{"formula": "ordered ZnSe0.5Te0.5", "sg": "P3m1, no. 156", "case": "In_Zn defect (next to 1 Se and 3 Te), substitution level 1/18", "measured": "undoped ZnSe0.5Te0.5 (alloy, F-43m): band gap 2.3 eV", "xc": "r²SCAN", "computed largest energy gap near the Fermi level [eV]": 0.965, "computed energy gap between occupied and unoccupied states [eV]": 0.000}
{"formula": "InAl2AsSb2", "sg": "Imm2, no. 44", "case": "(010) face, 6.5-Å-thick slab", "xc": "WC", "E_surf [J/m2]": 0.68}
{"formula": "FePtPdCu", "sg": "I-4m2, no. 119", "case": "Pb_Pd defect, substitution level 1/8", "xc": "GGA-PBEsol", "electronic DOS in a window of about ±0.4 eV centered on the Fermi energy [states/eV per atom]": 0.621, "degree of spin polarisation around EF [%]": -51.62, "maximum atom-resolved spin moment [μ_B]": 3.171}
{"formula": "Nb2Pt", "sg": "I4/mcm, no. 140", "case": "(101) face, 12.0-Å-thick slab", "xc": "HSE", "work function Φ [eV]": 4.34}
{"formula": "Pb6SSe3Te2", "sg": "C2/m, no. 12", "xc": "GGA-PBEsol", "bulk modulus B [GPa]": 50}
{"formula": "VZn3Ga3", "sg": "R-3m", "case": "Ni substituting for Zn, 1 in 12", "xc": "OFR2", "remark": "doubtful: it includes the strain energy of another functional's geometry", "substitution energy [eV]": -0.30}
{"formula": "K4CdBi2", "sg": "R-3m", "case": "(11-20) surface, 9.1 Å film", "xc": "HSE", "computed Eg [eV]": 0.55}
{"formula": "BaSn2Te3", "sg": "C2/c, no. 15", "case": "(100) face, 14.0-Å-thick slab", "xc": "GGA-PBEsol", "valence band maximum below the vacuum level [eV]": 5.32}